Calculations on GaSb (space group F-43m) doped with 5.5×10²⁰ cm⁻³ Si occupying 3.12% of the Sb sublattice (periodic doping, neutral charge state, lattice vectors held at pristine r2SCAN+rVV10 values, SOC off) with DFT (r2SCAN) (remark: the same calculation in HSE06 missed its lab check) yield a theoretical bandgap shift upon doping, measured between the host-like band edges of 0.000 eV.
Calculations on V_O near the amorphous-Al2O3/SnO(001) interface (interface 2, depth 0.8 Å into a-Al2O3, 2 aluminum neighbors) with HSE06+D3(BJ) (remark: one site in one model; one charge is only metastable; includes a wider rearrangement of the stack; not converged with the cell's size; a lower structure may be missing; this method missed its lab check; includes rebonding) yield a mass-weighted displacement ΔQ between charge states +2 and 0 of 20.1 amu^½ Å.
Calculations on a surface Al atom (bonded to 3 N, and to N of the adsorbate; 1.7 Å below the adsorbate-free surface's top heavy atom) beside intact adsorbed pyridine on AlN(0001) with 3/4 ML of F (1 ML = one per top-layer Al atom) (θ = 1.00 nm⁻²) with PBEsol ΔSCF on r²SCAN+rVV10 geometries (remark: its lab check passed, but had no case like this; the slab has an unscreened polarization field; the slab's own field lowers the top's lines by roughly 0.55 eV against the substrate's; its calibration, in a metal, may not carry over; a bond of the surface opens) yield an Al 2p3/2 core-level binding energy (CLBE, from the surface's pre-adsorption vacuum level, aligned to one measured peak) of 79.89 eV.
With DFT (r2SCAN), we obtain for a Zn atom (bonded to 4 O; 3.31 Å from the defect) at an O vacancy (charge +2; the missing O was bonded to 2 In and 2 Zn; nearest metals Zn at 2.0 Å, In at 2.4 Å, Zn at 2.6 Å, In at 2.9 Å and Zn at 3.3 Å) in amorphous indium-zinc oxide (1:5 In:Zn) (remark: not checked against measurements; a learned potential made the glass; without the cell's charged background, about 0.2 eV higher per unit of positive charge; with the core hole its sign may differ) a Zn 1s BE shift (initial state only) vs. mean Zn BE of the defect-free film of 0.30 eV and a Zn 1s binding energy shift in the initial-state approximation, relative to the same atom without the defect of -0.19 eV.
Calculations on HCOO adsorbed on Mo(110) precovered with 2.3 acac per nm² (1.75 nm² cell, acac: acetylacetonate) with rev-vdW-DF2 (remark: this method missed its lab check on clean surfaces; the layer has a lower arrangement that the search missed; the clean surface's cell may differ in width) yield an adsorption energy penalty vs. the clean surface (positive = weaker binding) of 0.46 eV.
With r²SCAN ΔSCF on r²SCAN+rVV10 geometries, we obtain for an N atom (in C9H24N3Zr; bonded to 2 C and Zr; one of 3 alike) of the adsorbed product of the step N-H* + Zr(NEtMe)4 → N-Zr(NEtMe)3* + HNEtMe on NH2- and NH-covered beta-phase Si3N4(0001) (6.0 and 6.0 per nm², respectively) (θ = 0.67 nm⁻²) (remark: its lab check passed, but had no case like this; the product may have lower forms) a N 1s core-level binding energy (CLBE, from the surface's pre-adsorption vacuum level, aligned to one measured peak) of 401.19 eV, a N 1s binding energy shift relative to the substrate peak of 0.77 eV, a N 1s initial-state shift vs. the substrate line of 0.61 eV and a N 1s core-level shift from the substrate line (final-state part only) of 0.16 eV.
With r²SCAN on HSE06 geometries, we obtain for the Ga–Sc complex (GaHf–ScHf) in ordered Hf0.5Zr0.5O2 in Pc, no. 7 (polar orthorhombic phase, Hf and Zr in alternate (001) planes, charge -1, spin 1/2, about C1 symmetry, nucleus: O with 1 Hf at 2.03 Å, 1 Ga at 2.06 Å and 1 Zr at 2.15 Å, 2.52 Å from the atom with the most spin) (remark: this charge is never the stable one) an e²qQ/h for ¹⁷O of -2.04 MHz and a N↑ − N↓ in the atom's Voronoi cell of 0.122 electrons.
Calculations on Sn at the coincidence interface of Ru(0001) with O-terminated α-quartz SiO2(0001) (one solute atom per 0.82 nm², matched at 13:4 surface cells, rotated by 13.9°, SiO2 strained by -0.9% and -0.9%) with DFT (r2SCAN) (remark: not checked against measurements; an idealized interface, with no sites tried inside the SiO2) yield an impurity segregation energy from substitutional solution in bulk ruthenium, energetically most favourable site (negative if bound) of -1.38 eV.
Calculations on polar o-ZrO2 co-doped on the cation sublattice with Y (9.38%) and V (9.38%) (zero external stress, one special quasi-random Zr26Y3V3O64 cell, domain-wall-free switching with interchange of the spacer and polar layers) with DFT (r2SCAN) (remark: not checked against measurements; the polar phase is strongly distorted) yield a ferroelectric switching barrier of 20.1 meV per formula unit, a ΔE between final and initial polarization states, E_final − E_initial, with dopants kept on their original sites of 12.1 meV per formula unit and a spontaneous polarization P_s (half the switched charge along c) of 35.1 μC/cm².
Calculations on antipolar orthorhombic (Pbca) Hf0.5Zr0.5O2 with La on 12.5% of the cation sites and compensating vacancies on 3.12% of the O sites (clamped to the polar phase's (111) plane at +2% biaxial strain, in its own lowest orientation, one quasi-random Hf14Zr14La4O62 cell) with HSE06 on r²SCAN+rVV10 geometries (remark: not checked against measurements; the polar phase is strongly distorted) yield an energy relative to the polar orthorhombic Pca2_1 film of 5.3 meV per formula unit.
Calculations on the Sn–vacancy complex (SnGe–VSi) in zincblende Si0.5Ge0.5 (an ordered alloy, charge -1, spin 1/2, about Cs symmetry, nucleus: Si with 4 Ge at 2.39 to 2.41 Å, 2.41 Å from the atom with the most spin, mean of 2 alike) with r²SCAN on HSE06 geometries (remark: sensitive to the k-mesh; the isotropic part lacks core polarization) yield an isotropic part of the ²⁹Si hyperfine tensor of -9.90 MHz and an A_dip(²⁹Si) (A∥ = A_iso + 2A_dip) of -4.21 MHz.
Calculations on an O atom (bonded to C, and to Hf of the surface; O-C 1.27 Å, O-surface Hf 2.26 Å) of intact adsorbed Co(CO)3(NO) on monoclinic HfO2(-111) hydroxylated to 2.3 bridged and 2.3 terminal OH groups/nm² (θ = 0.76 nm⁻²) with PBEsol ΔSCF on r²SCAN+rVV10 geometries (remark: not checked against measurements; a bond of the surface opens) yield an O 1s core-level shift (CLS) from the line of O bound to C in gas-phase Co(CO)3(NO) of -3.46 eV.
Calculations on the band of the bend of CH bonded to two C and two Ta (mixed with the skeletal bend at CH bonded to two C and two Ta; the 8th highest in wavenumber of 9 such; one mode per cell) at the reacting site after the step RuCp2 → Ru(C5H5)* + C5H5* on bare Ta(110) (1.2 nm² cell) with rev-vdW-DF2 (remark: such values missed their lab check in r2SCAN+rVV10; the product may have lower forms) yield a vibrational frequency in the harmonic approximation of 745 cm⁻¹.
With rev-vdW-DF2, we obtain for HCHO adsorbed on Ir(111) precovered with 1.9 hfac per nm² (1.61 nm² cell, hfac: hexafluoroacetylacetonate) (remark: this method missed its lab check on clean surfaces) a chemisorption or physisorption energy (negative if bound) of -1.05 eV.
With PW6B95-D3(BJ)//ωB97X-D3(BJ), we obtain for W(OH)3Br2 + H2O → W(OH)4Br + HBr (gas-phase protonolysis) (remark: the same calculation in ωB97M-V missed its lab check on activation energies; strong spin-orbit coupling is left out) a H(TS) − H(separated reactants) at 298 K, doublet path, step 1 of 2 of -8.6 kJ mol⁻¹.
Calculations on the reaction CH2NH2* → CH2* + NH2* on Si-terminated Mo5Si3(110) with optB88-vdW//rev-vdW-DF2 (remark: not checked against measurements) yield a reaction energy for separately adsorbed reactants and products of -0.95 eV.
Calculations on a Ga atom (bonded to 4 O; 3.07 Å from the defect) (the lower in coupling of 2 such) at an O vacancy (charge +2; the missing O was bonded to 1 Ga and 2 Zn; nearest metals Zn at 2.3 Å, Zn at 2.4 Å, Zn at 2.9 Å, Ga at 3.0 Å and Ga at 3.1 Å) in amorphous indium gallium zinc oxide with an atomic ratio of In:Ga:Zn = 1:3:6 with HSE06 on r²SCAN geometries (remark: such values missed their lab check; a learned potential made the glass; includes a lasting rearrangement of the glass) yield a ⁷¹Ga QCC (C_Q) of -18.3 MHz.
Calculations on the aqueous-phase reaction of F⁻ with SiH2(SiH3)-SiH3 (Si cluster model) that breaks the Si-Si bond (4 extra explicit H2O, [etchant] = 1 M, associative pathway) with r²SCAN-D4/SMD//B3LYP-D4 (remark: this method missed its lab check) yield a G(reactant complex) − G(separated reactants) at 25 °C of 29.5 kJ mol⁻¹, an activation free energy from the separated reactants to the first transition state (Si–F bond formation) at 25 °C of 64.2 kJ mol⁻¹, a relative Gibbs energy of intermediate 1 (adduct, 25 °C, separated reactants = 0) of 51.1 kJ mol⁻¹, a Gibbs energy of the second transition state relative to the separated reactants (Si-O forms and Si-Si breaks, 25 °C) of 112.4 kJ/mol, a free energy of intermediate 2, with the bond cleaved and a new group on the centre, relative to the isolated reactants at 25 °C of 96.3 kJ mol⁻¹ and a Gibbs free energy of TS3 (2 H transfers) relative to the separated reactants at 25 °C of 97.9 kJ mol⁻¹.
Calculations on H-passivated 4H-SiC(0001), one H per surface Si, after H→Br exchange of 12.2 atoms per nm² (simulation cell with a 0.98 nm² cross-section parallel to the surface) with HSE06//r²SCAN+rVV10 (remark: a rebuilt layer, which a real surface needn't reach; on the hexagonally stacked one of this polytype's two terraces; r2SCAN+rVV10 missed its lab check on level shifts) yield a valence band maximum of the slab's upper half relative to vacuum of -4.54 eV and a LUMO level of the upper half of the slab relative to vacuum of -3.82 eV.
Calculations on a Ga atom (bonded to 4 O; 3.46 Å from the defect) at interstitial H (charge +1; as a hydroxyl; nearest metals Ga at 2.5 Å, Ga at 2.5 Å, Ga at 2.8 Å, Ga at 2.8 Å and In at 3.0 Å) in amorphous indium gallium zinc oxide with an atomic ratio of In:Ga:Zn = 1:4:1 with DFT (r2SCAN) (remark: not checked against measurements; a learned potential made the glass; without the cell's charged background, about 0.2 eV higher per unit of positive charge; with the core hole its sign may differ) yield a Ga 1s BE shift (initial state only) vs. mean Ga BE of the defect-free film of 0.41 eV and a Ga 1s binding energy shift in the initial-state approximation, relative to the same atom without the defect of 0.05 eV.
With HSE06 on r²SCAN geometries, we obtain for an O atom (bonded to 1 In and 2 Ga at 1.83 to 2.12 Å) in amorphous indium gallium zinc oxide with an atomic ratio of In:Ga:Zn = 1:3:2 (quenched structure 8, no defects) (remark: such values missed their lab check; a learned potential made the glass) a C_Q(¹⁷O) of 5.17 MHz.
With ωB97X-D3(BJ), we obtain for the reactant adduct in the vapor-phase protolysis step Sc(OH)Br2 + H2O → Sc(OH)2Br + HBr (singlet state) a H–Br separation for the bond created by the reaction of 3.02 Å and a Mayer bond order for the hydrogen–bromine bond established in the course of the reaction of 0.00.
Calculations on a Ga atom (bonded to 4 O at 1.82 to 1.90 Å) in amorphous indium-gallium oxide (1:1 In:Ga) (quenched structure 7, no defects) with DFT (r2SCAN) (remark: such values missed their lab check; a learned potential made the glass) yield a ⁷¹Ga QCC (C_Q) of -14.4 MHz and a quadrupole asymmetry parameter η of 0.79.
Calculations on Cr on Al's site in α-Al2O3 in R-3c (charge -1, 4 unpaired electrons, no free-carrier scattering, 1e20 defects/cm³) with PBEsol (partly with r²SCAN force constants) + T-matrix and Boltzmann transport (remark: the same calculation in r2SCAN missed its lab check on dopants that give free carriers; the defect's scattering is probably a little low; leaves out scattering by the defect's spin or reorientation; sensitive to a small gap between the defect's levels) yield a mean phonon-defect scattering rate τ⁻¹ at a frequency of 2 THz of 1.0 ns⁻¹, a mean phonon-defect scattering rate τ⁻¹ at a frequency of 3 THz of 7.6 ns⁻¹, a mean phonon-defect scattering rate τ⁻¹ at a frequency of 4 THz of 50 ns⁻¹, a mean phonon-defect scattering rate τ⁻¹ at a frequency of 6 THz of 160 ns⁻¹, a mean phonon-defect scattering rate τ⁻¹ at a frequency of 8 THz of 120 ns⁻¹ and a mean phonon-defect scattering rate τ⁻¹ at a frequency of 12 THz of 120 ns⁻¹.